## COOH adsorbed on Ru(0001) precovered with 2.0 CH2CHCHCH2 per nm², 1.02 nm² cell
rev-vdW-DF2 results
smallest bond length between O of the adsorbate and Ru of the surface: 2.18 Å
smallest bond length between C of the adsorbate and Ru of the surface: 2.02 Å
maximum O-C bond length within the adsorbate: 1.35 Å
internal O-H bond length of the adsorbate: 0.98 Å